{"formula": "Ge₂TeSe", "sg": "R-3m", "xc": "HSE06 with spin-orbit coupling where it matters, averaged at 300 K, over all directions", "mean hole mass in HSE06 [mₑ]": 0.04}
{"formula": "InAl2P3", "sg": "Cc", "xc": "HSE06 with spin-orbit coupling where it matters, averaged at 300 K, over all directions", "mean hole mass in HSE06 [mₑ]": 0.66}
{"formula": "YLaTe₃", "sg": "Fddd", "case": "carriers: holes", "xc": "HSE06 with spin-orbit coupling where it matters, averaged at 300 K, over all directions", "mean hole mass in HSE06 [mₑ]": 0.47}
{"formula": "Cd2ZnTe3", "sg": "Cc", "xc": "HSE06 with spin-orbit coupling where it matters, averaged at 300 K, over all directions", "mean hole mass in HSE06 [mₑ]": 0.53}